We ran HSE06 hybrid DFT on the Mg_{Hf}–Mg_{Hf} complex in hafnium(IV) oxide in Pca21, no. 29 (remark: Mg_Hf–Mg_Hf(-4) may not be converged) and found that its total magnetization for charge state q = -4 is 0 μB.
When the Be_{Ga}–P_{N} complex in gallium mononitride is calculated with HSE06 hybrid DFT (remark: Be_Ga–P_N can rearrange into a lower defect), the total magnetization for charge state q = +1 is 0 μB, the total magnetization for charge state q = 0 is 1 μB and the total magnetization for charge state q = -1 is 0 μB.
When the B_{C}–Mg_{Si} complex in 4H-carborundum is calculated with HSE06 hybrid DFT (remark: B_C–Mg_Si(+3) can rearrange into a lower defect; B_C–Mg_Si can rearrange into a lower defect), the total magnetization for charge state q = +3 is 0 μB.
We ran HSE06 hybrid DFT on Zn on Al's site next to Zn on Al's site in α-Al2O3 in R-3c and found that its total magnetization for charge state q = 0 is 2 μB, its total magnetization for charge state q = -1 is 1 μB and its total magnetization for charge state q = -2 is 0 μB.